tetragonal Na$_4$BaAs$_2$Se in I4/mcm; r2SCAN+rVV10; calculated band gap E$_g$ 0.00 eV
monoclinic KGaSn$_2$O$_6$ in C2/m; r2SCAN; heat of formation -1.91 eV/atom
orthorhombic Na$_2$CuP in Cmcm, temperature: 300; Boltzmann equation in PET-MAD, on a structure that the potential relaxed and DFT didn't; coherence (tunnelling) conductivity normalised to total κ$_L$ at 300 K (BTE, MLIP force constants) 7 %; relative contribution of four-phonon processes to the scattering of heat-carrying modes at 300 K, from the Boltzmann transport equation with a machine-learned potential 11 %; Λ$_{50}$ at 300 K (phonon BTE, MLIP) 10.1 nm
cubic Pd$_4$HgIn$_3$ in Im-3m, wavelength: 800, thickness: 10; PBEsol, for the best-conducting or the mean polarisation; energy of the lowest-lying plasmon mode for the most conducting or the mean polarization 10.91 eV